First-principles data

* ZrCo3Ga2 in P-3m1: r2SCAN average Bader volume per Zr atom 12.5 Å3, average Bader volume per Co atom 13.5 Å3, average Bader volume per Ga atom 13.2 Å3
* Rh3Cu5 in R-3m: r2SCAN average Bader volume per Rh atom 14.9 Å3, average Bader volume per Cu atom 11.1 Å3
* β-BiB3O6 in P21/c: r2SCAN average Bader volume per Bi atom 18.3 Å3, average Bader volume per B atom 1.3 Å3, average Bader volume per O atom 13.6 Å3
* Fr4ZnSb2 in R-3m: r²SCAN+rVV10 average Bader volume per Fr atom 50.2 Å3, average Bader volume per Zn atom 27.5 Å3, average Bader volume per Sb atom 62.7 Å3
* In2GaSe4 in I-42m: r²SCAN+rVV10 average Bader volume per In atom 22.5 Å3, average Bader volume per Ga atom 14.7 Å3, average Bader volume per Se atom 35.0 Å3
* TiPtCu in I4mm: r2SCAN average Bader volume per Ti atom 9.3 Å3, average Bader volume per Pt atom 20.7 Å3, average Bader volume per Cu atom 13.1 Å3
* Sr2MgNi4Sn3 in P-4m2: r2SCAN average Bader volume per Sr atom 18.8 Å3, average Bader volume per Mg atom 7.7 Å3, average Bader volume per Ni atom 20.4 Å3, average Bader volume per Sn atom 26.3 Å3
* Ru(HF2)F4 in P-1: r²SCAN+rVV10 average Bader volume per Ru atom 9.4 Å3, average Bader volume per H atom 0.8 Å3, average Bader volume per F atom 13.8 Å3
* TlCuPu2S4 in Cmcm: r2SCAN average Bader volume per Tl atom 29.7 Å3, average Bader volume per Cu atom 13.3 Å3, average Bader volume per Pu atom 20.5 Å3, average Bader volume per S atom 27.3 Å3
* U2FeAl20 in I-42m: r2SCAN average Bader volume per U atom 23.4 Å3, average Bader volume per Fe atom 35.4 Å3, average Bader volume per Al atom 15.9 Å3
* Ca3Rh2Ga9 in Immm: r2SCAN average Bader volume per Ca atom 13.3 Å3, average Bader volume per Rh atom 20.9 Å3, average Bader volume per Ga atom 19.1 Å3
* Y5In2Si2 in Cmce: r2SCAN average Bader volume per Y atom 17.9 Å3, average Bader volume per In atom 40.3 Å3, average Bader volume per Si atom 31.2 Å3